Calculated properties

Compound & Case & Method & Remark & Relative formation energy ΔE$_{f}$ (stoichiometric interface as zero, O$_{2}$ reservoir at 0 K, uncorrected) [eV per O removed] \\
\hline
ferroelectric Pca2_1 Hf$_{0.5}$Zr$_{0.5}$O$_{2}$(111) film sandwiched between Ru(0001) electrodes under short-circuit conditions & 6 cation planes thick, ordered alloy, hcp Ru strained to fit the film, abrupt single-domain model, polarization counted from cubic fluorite, with 1 O removed for each outermost cation at its top interface, polarized toward the top interface & PBEsol with a finer k-mesh on r2SCAN+rVV10 geometries & not checked against measurements; includes any change in the interface's reconstruction & 4.03 \\
ferroelectric Pca2_1 Hf$_{0.5}$Zr$_{0.5}$O$_{2}$(001) film sandwiched between W(110) electrodes under short-circuit conditions & 8 cation planes thick, ordered alloy, bcc W strained to fit the film, abrupt single-domain model, polarization counted from cubic fluorite, with 1/2 O removed for each outermost cation at its top interface, polarized toward the top interface & r2SCAN+rVV10 & not checked against measurements; includes any change in the interface's reconstruction & 4.84 \\
orthorhombic (Pca2_1) Hf$_{0.5}$Zr$_{0.5}$O$_{2}$(001) ferroelectric capacitor with Ti-terminated TiN(111) electrodes at zero bias & 8 cation planes thick, ordered alloy, rock-salt TiN strained to fit the film, abrupt single-domain model, polarization counted from cubic fluorite, with 1/2 O removed for each outermost cation at its top interface, polarized away from the top interface & LDA on r2SCAN+rVV10 geometries & not checked against measurements; the film became distorted at an interface; the reference film became distorted at an interface; includes any change in the interface's reconstruction & 5.79 \\
ferroelectric orthorhombic (Pca2_1) Hf$_{0.5}$Zr$_{0.5}$O$_{2}$(001) sandwiched between short-circuited Si-terminated CoSi$_{2}$(001) electrodes & 8 cation planes thick, ordered alloy, fluorite-type CoSi2 strained to fit the film, abrupt single-domain model, polarization counted from cubic fluorite, with 1 O removed for each outermost cation at its top interface, polarized away from the top interface & r2SCAN+rVV10 & not checked against measurements; the electrode is strained by up to 5.1%; includes any change in the interface's reconstruction & 4.01 \\